Calculated properties

- interstitial O in amorphous InGaZnO4 (cooled at 270 K/ps), at a site where it rests at charge 0 as a peroxide ion, with O bonded to Zn at 1.94 Å, Zn at 1.98 Å, and O bonded to Zn at 1.93 Å, In at 2.15 Å: DD-PBE0 (remark: a learned potential made the glass; not checked against measurements, and a related check on crystals missed; one site in one model) transition level below conduction band (0/-2) 1.10 eV, transition level above valence band (0/-2) 2.24 eV
- a-SiO2 (4.1 OH/nm²), (diisopropylamino)silane adsorbed, 10 Pa gas pressure, 1.45 nm² cell: transition-state theory on rev-vdW-DF2//r2SCAN+rVV10 (remark: not checked against measurements; one patch of a glass that a learned potential made; the reference surface relaxed to a lower form; the slab has a lower form) log10 of the equilibrium fractional coverage by the intact molecule, ignoring reactions (250 °C) -5.7
- CNH2(ads) → CNH(ads) + H(ads) on the Ru(10-11) surface: harmonic transition-state theory on RPBE//rev-vdW-DF2 log10 of the forward rate constant in s⁻¹ (200 °C) 2.4, log10 of the forward rate constant in s⁻¹ (300 °C) 4.3, log10 of the forward rate constant in s⁻¹ (400 °C) 5.7, log10 of the backward rate constant in s⁻¹ (300 °C, per site at unit coverages) 2.5
- a-HfO2 (6.7 OH/nm²), diethyl sulfide adsorbed, supercell area of 1.19 nm²: transition-state theory on ωB97M-V//r2SCAN+rVV10 (remark: not checked against measurements; one patch of a glass that a learned potential made) Arrhenius activation energy of molecular desorption (250 °C) 1.17 eV, log10 of the rate constant of molecular desorption in s⁻¹ (150 °C) 2.9, log10 of the rate constant of molecular desorption in s⁻¹ (250 °C) 5.6, log10 of the rate constant of molecular desorption in s⁻¹ (350 °C) 7.4, log10 of the rate constant of molecular desorption in s⁻¹ (450 °C) 8.7
- half-monolayer (2×1) phase of O in triply coordinated sites on Mo(110), C atom (bonded to H, 2 C and Mg; C-C 1.41 to 1.42 Å, C-Mg 2.48 Å; one of 5 alike) of intact adsorbed MgCp2, coverage = 0.89/nm2: r2SCAN ΔSCF on r2SCAN+rVV10 geometries (remark: not checked against measurements; partly dissociated, with a bond stretched by over 18%) core-level C 1s binding-energy shift (relative to C bonded to H, 2 C and Mg in gaseous MgCp2, after adding the adsorbate-free surface's work function) -1.12 eV, initial-state part of the C 1s shift (relative to C bonded to H, 2 C and Mg in gaseous MgCp2, after adding the adsorbate-free surface's work function) 0.77 eV, final-state (screening) part of the C 1s shift (relative to C bonded to H, 2 C and Mg in gaseous MgCp2, after adding the adsorbate-free surface's work function) -1.89 eV